Simulation summary

[r2SCAN+U] LaMnGaO5 in Pbam: ΔEf = -2.65 eV per atom
[r2SCAN] La5RhSi2 in Pnma, No. 62: ΔEf = -0.70 eV per atom